DFT results

According to DFT (r2SCAN), the V<sub>B</sub>-H<sub>i</sub> associate in cubic boron nitride (charge -1, C1 but nearly C3v symmetry, atom: the defect's H, with 1 N as neighbours) has a H...N separation to the closest acceptor toward which the N-H bond is directed of 1.91 Å, a donor–acceptor distance d(N···N) for the closest acceptor faced by N–H of 2.71 Å and a donor–hydrogen–acceptor angle for N–H and the nearest acceptor it faces (N) of 131 deg.